Calculated properties

## bare Ru(0001) slab, H2 adsorbed on a full inhibitor layer of butanoic acid (bound by nPrCOOH → C4H7O2* + ½ H2; 6.3 per nm²), 1.57 nm² supercell, gas pressure 10 Pa
transition-state theory on r2SCAN+rVV10 results
remark: this method missed its lab check on layers' densities and losses
log10 θ_mol,eq (fractional, non-reactive) at 250 °C: -6.4

## Ru(chd)(CO)2*-decorated amorphous HfO2 (6.7 OH per nm²), made by Ru(chd)(CO)3 → Ru(chd)(CO)2* + CO, H2 adsorbed, 1.19 nm² supercell, gas pressure 10 Pa
transition-state theory on HSE06-D3(BJ)//r2SCAN+rVV10 results
remark: not checked against measurements; one patch of a glass that a learned potential made
log10 θ_mol,eq (fractional, non-reactive) at 250 °C: -7.6

## W(110), with half a layer of O in threefold hollows (2×1), MoO2Cl2 adsorbed on a full inhibitor layer of (dimethylamino)trimethylsilane (bound by SiMe3(NMe2) → SiC3H9* + C2H6N*; 1.2 per nm²), 1.70 nm² cell, gas at 10 Pa
transition-state theory on r2SCAN+rVV10 results
remark: not checked against measurements; with estimated vibrations
log10 θ_mol,eq (fractional, non-reactive) at 400 °C: 0.0

## bare TiN(100), bis(acetylacetonato)dicarbonylruthenium adsorbed, 1.78 nm² cell, gas at 10 Pa
transition-state theory on optB88-vdW//r2SCAN+rVV10 results
remark: not checked against measurements; the adsorbed molecule has a nearly broken bond
log10 θ_mol,eq (fractional, non-reactive) at 250 °C: 0.0

## bare Cu(110) slab, tetrakis(dimethylamido)hafnium adsorbed on a full inhibitor layer of aniline (bound by aniline → C6H6N* + ½ H2; 3.7 per nm²), 1.08 nm² supercell, gas pressure 10 Pa
transition-state theory on r2SCAN+rVV10 results
remark: not checked against measurements; with estimated vibrations
log10 θ_mol,eq (fractional, non-reactive) at 250 °C: -8.5

## a-SiO2 slab with 4.1 surface OH per nm², (cyclopentadienyl)tris(dimethylamido)hafnium adsorbed on a full inhibitor layer of (dimethylamino)dimethyl(octyl)silane (bound by SiMe2(nOct)(NMe2) + H* → SiC10H23* + C2H7N; 2.8 per nm²), less one molecule per cell,, 1.45 nm² supercell, gas pressure 10 Pa
transition-state theory on r2SCAN+rVV10 results
remark: not checked against measurements; a better pose may have been missed; one patch of a glass that a learned potential made; the reference layer relaxed to a lower form; the slab has a lower form; with estimated vibrations
log10 θ_mol,eq (fractional, non-reactive) at 250 °C: -8.0